Calculated properties

Within ωB97X-D3(BJ), gaseous Pt(CH2)(CH3)2Cp is found to have a dipole moment of 1.63 D. gaseous Zr(NH2)2(NMe2)2 was studied in PBE0-D3(BJ), where its dipole moment equals 0.37 D, its HOMO energy equals -5.96 eV, its theoretical HOMO-LUMO gap equals 5.59 eV, its zero-point energy equals 554.2 kJ/mol, its standard entropy at 298 K equals 523 J/(mol K) and its harmonic wavenumber of the strongest infrared band equals 2964 cm-1. gaseous OsBr3 (name: osmium tribromide) was studied in ωB97M-V without VV10//ωB97X-D3(BJ), where its dipole moment equals 0.12 D. an isolated pair of neutral P and Ba atoms (lowest electronic state found, positive if the Ba end is positive) was studied in scalar-relativistic r²SCAN, where its dipole moment (0.6 Å apart) equals 2.47 D, its dipole moment (0.7 Å apart) equals 2.86 D, its dipole moment (0.8 Å apart) equals 4.22 D, its dipole moment (0.9 Å apart) equals 4.59 D, its dipole moment (1 Å apart) equals 3.44 D and its dipole moment (1.1 Å apart) equals 2.60 D. gaseous GaH2F was studied in PBE0-D3(BJ), where its dipole moment equals 2.35 D, its HOMO energy equals -9.00 eV, its theoretical HOMO-LUMO gap equals 7.35 eV, its zero-point energy equals 39.8 kJ/mol, its standard entropy at 298 K equals 253 J/(mol K) and its harmonic wavenumber of the strongest infrared band equals 2047 cm-1. gaseous FeOF2 (name: difluorooxoiron) was studied in ωB97M-V without VV10//ωB97X-D3(BJ), where its dipole moment equals 0.98 D. Within PBE0-D3(BJ), gaseous SbMe2(NEt2) is found to have a dipole moment of 0.63 D, a HOMO energy of -5.87 eV, a theoretical HOMO-LUMO gap of 5.61 eV, a zero-point energy of 553.1 kJ/mol, a standard entropy at 298 K of 475 J/(mol K) and a harmonic wavenumber of the strongest infrared band of 3113 cm-1. Within PBE0-D3(BJ), gaseous HfMe (remark: spin-orbit coupling is treated only roughly) is found to have a dipole moment of 0.37 D, a HOMO energy of -4.46 eV, a theoretical HOMO-LUMO gap of 2.89 eV, a zero-point energy of 84.6 kJ/mol, a standard entropy at 298 K of 274 J/(mol K) and a harmonic wavenumber of the strongest infrared band of 1138 cm-1. gaseous AlBr2Cl was studied in PBE0-D3(BJ), where its dipole moment equals 0.24 D, its HOMO energy equals -8.76 eV, its theoretical HOMO-LUMO gap equals 7.11 eV, its zero-point energy equals 10.6 kJ/mol and its standard entropy at 298 K equals 344 J/(mol K). gaseous Rh(OH)2 (name: dihydroxorhodium) was studied in ωB97M-V without VV10//ωB97X-D3(BJ), where its dipole moment equals 1.90 D. gaseous Sn(NH2NH)Cl was studied in ωB97X-D3(BJ), where its dipole moment equals 3.20 D. Within ωB97M-V without VV10//ωB97X-D3(BJ), gaseous GeMe3(acac) (name: (acetylacetonato)trimethylgermane) is found to have a dipole moment of 1.72 D. gaseous Ge(NH2)2(NMe2)2 was studied in PBE0-D3(BJ), where its dipole moment equals 0.15 D, its HOMO energy equals -5.99 eV, its theoretical HOMO-LUMO gap equals 5.63 eV, its zero-point energy equals 570.0 kJ/mol, its standard entropy at 298 K equals 480 J/(mol K) and its harmonic wavenumber of the strongest infrared band equals 2958 cm-1. gaseous InH(OH)2 (name: hydridodihydroxoindium) was studied in ωB97M-V without VV10//ωB97X-D3(BJ), where its dipole moment equals 2.38 D. gaseous Mo(NtBu)2(OiPr)2 was studied in PBE0-D3(BJ), where its dipole moment equals 1.85 D, its HOMO energy equals -6.44 eV, its theoretical HOMO-LUMO gap equals 5.76 eV, its zero-point energy equals 1180.2 kJ/mol, its standard entropy at 298 K equals 716 J/(mol K) and its harmonic wavenumber of the strongest infrared band equals 1017 cm-1. an isolated pair of neutral H and Zn atoms (lowest electronic state found, positive if the Zn end is positive) was studied in scalar-relativistic r²SCAN, where its dipole moment (0.05 Å apart) equals -0.22 D, its dipole moment (0.07 Å apart) equals -0.27 D, its dipole moment (0.1 Å apart) equals -0.30 D, its dipole moment (0.125 Å apart) equals -0.31 D, its dipole moment (0.15 Å apart) equals -0.33 D and its dipole moment (0.2 Å apart) equals -0.37 D. Within ωB97M-V without VV10//ωB97X-D3(BJ), gaseous WF2Cl4 (name: tetrachlorodifluorotungsten) is found to have a dipole moment of 0.00 D. Within scalar-relativistic r²SCAN, a neutral C atom interacting with a neutral Sr atom in vacuum (lowest state found, positive when the dipole vector (− to +) points toward Sr) is found to have a dipole moment (1.5 Å apart) of 6.72 D, a dipole moment (1.6 Å apart) of 7.17 D, a dipole moment (1.8 Å apart) of 6.17 D and a dipole moment (2 Å apart) of 2.32 D. Within PBE0-D3(BJ), gaseous [Zn(OiPr)2]2 is found to have a dipole moment of 0.20 D, a HOMO energy of -6.96 eV, a theoretical HOMO-LUMO gap of 6.34 eV, a zero-point energy of 1030.7 kJ/mol, a standard entropy at 298 K of 725 J/(mol K) and a harmonic wavenumber of the strongest infrared band of 1196 cm-1. gaseous LiCl (name: lithium chloride) was studied in ωB97M-V without VV10//ωB97X-D3(BJ), where its dipole moment equals 7.00 D. Within ωB97M-V without VV10//ωB97X-D3(BJ), gaseous SiH(NEt2)2 (name: bis(diethylamido)hydridosilicon) is found to have a dipole moment of 1.34 D. Within PBE0-D3(BJ), gaseous HfEt3 is found to have a dipole moment of 0.02 D, a HOMO energy of -4.51 eV, a theoretical HOMO-LUMO gap of 3.22 eV, a zero-point energy of 492.5 kJ/mol, a standard entropy at 298 K of 488 J/(mol K) and a harmonic wavenumber of the strongest infrared band of 3023 cm-1. Within ωB97M-V without VV10//ωB97X-D3(BJ), gaseous BMe2 (name: dimethylboron) is found to have a dipole moment of 1.09 D. Within PBE0-D3(BJ), gaseous SeH(OiPr) is found to have a dipole moment of 1.50 D, a HOMO energy of -6.70 eV, a theoretical HOMO-LUMO gap of 5.65 eV, a zero-point energy of 277.7 kJ/mol, a standard entropy at 298 K of 354 J/(mol K) and a harmonic wavenumber of the strongest infrared band of 1144 cm-1. gaseous SiMe3(OAc) was studied in PBE0-D3(BJ), where its dipole moment equals 1.83 D, its HOMO energy equals -7.83 eV, its theoretical HOMO-LUMO gap equals 7.56 eV, its zero-point energy equals 427.7 kJ/mol, its standard entropy at 298 K equals 441 J/(mol K) and its harmonic wavenumber of the strongest infrared band equals 869 cm-1. gaseous Ti(C10H21N3)(C5H5)2 (C10H21N3 has SMILES CC(C)N=C([N-]C(C)C)[N-]C(C)C) (from the crystal with space group P21/c, 4 formula units per primitive cell) was studied in rev-vdW-DF2 (remark: the crystal's bond lengths may be wrong, to judge by measurements), where its dipole moment equals 3.34 D, its mean Ti-N bond length equals 1.973 Å and its mean Ti-C bond length equals 2.450 Å. Within ωB97X-D3(BJ), gaseous Mo(OC6H5)(OH)Cl4 is found to have a dipole moment of 5.09 D. Within ωB97M-V without VV10//ωB97X-D3(BJ), gaseous SnMeI3 (name: triiodo(methyl)tin) is found to have a dipole moment of 2.13 D. Within PBE0-D3(BJ), gaseous Sn(OMe)2 is found to have a dipole moment of 1.76 D, a HOMO energy of -7.30 eV, a theoretical HOMO-LUMO gap of 5.33 eV, a zero-point energy of 216.4 kJ/mol, a standard entropy at 298 K of 377 J/(mol K) and a harmonic wavenumber of the strongest infrared band of 1107 cm-1. gaseous W(C9H12)(CO)3 (C9H12 has SMILES [CH2-]CCC[c-]1cccc1) (from the crystal with space group P21/c, 4 formula units per primitive cell) was studied in rev-vdW-DF2, where its dipole moment equals 5.36 D and its mean W-C bond length equals 2.234 Å. Within ωB97M-V without VV10//ωB97X-D3(BJ), gaseous Mo(EtCp)(CO)2 (name: dicarbonyl(ethylcyclopentadienyl)molybdenum) is found to have a dipole moment of 3.90 D. Within rev-vdW-DF2, gaseous GaC8H20NO, the monomer of Ga2(C6H14NO)2(Me)4 (C6H14NO has SMILES CNCC(C)(C)C[O-]) (from the crystal with space group P21/c, 2 formula units per primitive cell, hypothetical packing copied from the Al analogue) is found to have a dipole moment of 4.53 D.